Al substituting for Si close to the interface of SiO₂ with the polar 4H-SiC surfaces (1.3 Å into the amorphous SiO2 from interface 2, the C face, (000-1), of 4H-SiC against SiO2, at a site bonded to 1 C + 3 O) was studied in HSE06 (remark: one site in one model; this method missed its lab check), where its isotropic C1̄3 hyperfine parameter of the atom with the largest spin population, charge 0 equals 44.8 MHz.